Formula & Space group & Theory & Remark & Result \\
\hline
ZnNi15Ge4 & P4/mmm & DFT (r2SCAN) & - & Ge 4p electron count per atom (filled states) 3.1; occupied Ge 4p band center relative to the Fermi level -4.96 eV \\
GaZnDy & P63/mmc & DFT (r2SCAN) & - & average partial charge on dysprosium by Bader partitioning 1.50 e; average partial charge on zinc by Bader partitioning -0.52 e; average partial charge on gallium by Bader partitioning -0.98 e \\
HfRu2RhB & P4/mmm & DFT (r2SCAN) & - & magnitude of the B quadrupole coupling constant 0.128 MHz; highest B NQR frequency 0.064 MHz \\
PtRh2Ge4 & C2/m & DFT (r2SCAN) & metallic, and in good metals electrons carry most of the heat & B/G 2.14; longitudinal sound velocity 4.81 km s⁻¹; transverse acoustic velocity 2.58 km s⁻¹; vm 2.88 km s⁻¹; θ_Debye 338 K; lower limit of lattice thermal conductivity 0.86 W m-1 K-1 \\
Na2Ho2B2TeO10 & P21/c & DFT (r2SCAN) & - & average partial charge on sodium by Bader partitioning 0.89 e; average partial charge on holmium by Bader partitioning 2.26 e; average partial charge on boron by Bader partitioning 2.41 e; average partial charge on tellurium by Bader partitioning 3.43 e; average partial charge on oxygen by Bader partitioning -1.46 e \\
TaTi3 & Imm2 & DFT (r2SCAN) & - & Fermi-level DOS projected onto Ti 3d orbitals (per eV per Ti atom) 0.97; Fermi-level DOS projected onto Ta 5d orbitals (per eV per Ta atom) 0.75 \\
Pd3Sc5 & P63/mcm & DFT (r2SCAN) & - & g(EF) 0.86 per eV per atom \\
CrPbAsO6 & P312 & r2SCAN+U & - & magnitude of the O quadrupole coupling constant 4.34 MHz; highest O NQR frequency 1.19 MHz \\